First-principles data

molecule of O₂ occupying an interstice of the amorphous In₂O₃ network, site beside a cavity, triplet O₂ when q = 0, no metal–O bond at either end by HSE06 (relaxed in HSE06) (remark: a learned potential made the glass; not checked against measurements, and a related check on crystals missed; one site in one model; includes a lasting rearrangement of the glass) -> effective electron–electron correlation energy U -0.50 eV
gas-phase negative ion formation via e⁻ + ReCl₃ → ReCl₂⁻ + Cl by ωB97M-V//ωB97X-D3(BJ) (remark: not checked against measurements) -> thermodynamic energy threshold E_thr at 0 K 0.89 eV
AlF₃(ads) on Mo(321) by RPBE//rev-vdW-DF2 (remark: the same calculation in rev-vdW-DF2 missed its lab check on binding energies) -> harmonic Gibbs free energy of adsorption at 10 Pa and 200 °C -0.72 eV, harmonic Gibbs free energy of adsorption at 10 Pa and 300 °C -0.47 eV, harmonic Gibbs free energy of adsorption at 10 Pa and 400 °C -0.23 eV
one Ni atom on free-standing graphene with a 555-777 divacancy by RPBE on r2SCAN+rVV10 geometries (remark: the same calculation in r2SCAN+rVV10 missed its lab check) -> E_ads at the most favorable site, referenced to the isolated atom, positive for binding 1.73 eV, transition-state energy for penetration relative to the free atom 1.21 eV, energy relative to an adatom on the pristine sheet at its deepest site -0.98 eV, transition-state energy for passing through the sheet, relative to an adatom on the pristine sheet 1.97 eV
polar o-HfO₂ co-doped with cation-site Y (6.25%) and anion-site F (3.12%), fully relaxed Hf₃₀Y₂O₆₂F₂ supercell, one special quasi-random structure by LDA -> mean static dielectric constant at fixed strain 20.7, static k value along the long a-axis at fixed strain 18.6, ε_b at fixed strain (static) 22.6, static relative permittivity ε_r along the polar c-axis at constant strain 21.0
bilayer α-In₂Se₃ with oppositely polarized layers (tetrahedral sides inward) in AcBbA BcCaB registry, P_⊥ = 2 GPa, sites bottom → top, anions uppercase by rev-vdW-DF2 (remark: not checked against measurements; a layer's own planes slip at some shifts, so it may keep its form only by symmetry; sensitive to the choice of valence shells) -> interlayer gap Δz between the interfacial atomic planes 2.728 angstrom
α-GeSe in Pnma, Li on Ge's site by r2SCAN+rVV10 -> d_min(Li–Se), q = -1 2.51 angstrom, Δr(Li) from the lattice site, q = -1 0.14 angstrom
a-SiO₂ (4.1 OH/nm²), (cyclopentadienyl)tris(dimethylamido)hafnium adsorbed on a full inhibitor layer of methanesulfonic acid (bound by MeSO3H + OH* → CH3SO3* + H2O; 3.4 per nm²), supercell area of 1.45 nm² by transition-state theory on rev-vdW-DF2//r2SCAN+rVV10 (remark: not checked against measurements; one patch of a glass that a learned potential made; the slab has a lower form; with estimated vibrations) -> 150 °C rate constant for desorption as the intact molecule, as log10(k/s⁻¹) 12.4
loss of one H atom from adsorbed CH₂C(CH)OH to the Cu(111) surface, leaving CH₂C(CH)O* and H* by harmonic transition-state theory on rev-vdW-DF2 (remark: this method missed its lab check on barriers) -> log10(k_f/s⁻¹) at 200 °C 1.1, log10(k_f/s⁻¹) at 300 °C 3.1, log10(k_f/s⁻¹) at 400 °C 4.6, log10 of the backward rate constant in site⁻¹ s⁻¹ at 300 °C and unit coverages 6.4
aqueous-phase F⁻ attack that cleaves the Si–N bond of the SiN_x model cluster Si(NHSiH₃)₂F-NHSiH₃, associative pathway, 3 additional explicit waters, etchant concentration 1 mol/L by ωB97M-V/SMD//B3LYP-D4 (remark: this method missed its lab check; ωB97M-V's Si-N barriers are far below those from measured etch rates) -> overall free-energy barrier ΔG‡ (25 °C, largest climb from the reactants or any earlier minimum) 76.5 kJ mol⁻¹, lg(k/s⁻¹) per bond from Eyring theory at 25 °C and c(etchant) = 1 mol/L -0.6, log_10 of the per-bond second-order Eyring rate constant (M⁻¹ s⁻¹) at 25 °C in the dilute limit -0.6
amorphous InGaZnO₄ quenched at 3 K/ps, 11 O atoms (those within 4 Å of the defect) at an O vacancy (charge +2; the missing O was bonded to 1 In and 2 Ga; nearest metals Ga at 2.4 Å, Zn at 2.7 Å, Ga at 2.7 Å, In at 2.8 Å and Zn at 2.8 Å) by r²SCAN (remark: not checked against measurements; a learned potential made the glass; without the cell's charged background, about 0.2 eV higher per unit of positive charge) -> average initial-state O 1s BE shift vs. the same atoms in the defect-free cell 0.14 eV
rock-salt MgO supercell with 1 of its 16 Mg atoms replaced by Be, film orientation: (001), biaxial strain: 0%, space group: R3m, axes: pseudocubic with a ≤ b, single domain, fixed strain, 0 K by PBEsol (remark: not checked against measurements; r2SCAN+rVV10 misses the rise in permittivity seen in real (Be,Mg)O films) -> large-signal out-of-plane permittivity over ±1 MV/cm 10.5, out-of-plane ΔP at 1 MV/cm 0.84 μC cm⁻², electrostatic energy density stored at 1 MV/cm along the film normal 0.42 J/cm³